Calculated properties

crystal & symmetry & system & method & remark & surface energy σ [J/m2] \\
\hline
Zr6C3O2 & C2/m & (110)-oriented surface, 14.1-Å-thick slab & r²SCAN & - & 2.57 \\
ZrIn2Al & I4/mmm & (100)-oriented surface, 4.1-Å-thick slab & PET-OMat-S (machine-learned potential) & - & 1.14 \\
La2PdCuGe2 & P-6m2 & (11-20)-oriented surface, 8.6-Å-thick slab & LDA & doubtful: it includes the strain energy of another functional's geometry & 1.40 \\
BeAg2SnSe4 & I-4 & (100)-oriented surface, 8.8-Å-thick slab & r²SCAN & - & 0.66 \\
NiZnAl4 & I4_1/amd & (110)-oriented surface, 8.2-Å-thick slab & BEEF-vdW & doubtful: it includes the strain energy of another functional's geometry & 1.31 \\
RaAs2O6 & P-31m & (11-20)-oriented surface, 9.9-Å-thick slab & r2SCAN+D3(BJ)-ATM & - & 0.76 \\
Sr2Ag & C2/m & (010)-oriented surface, 8.6-Å-thick slab & r²SCAN & - & 0.53 \\
Nb5Mo4 & I4/mmm & (110) surface, 6.8 Å film & SevenNet-l3i5 (machine-learned potential) & - & 2.22 \\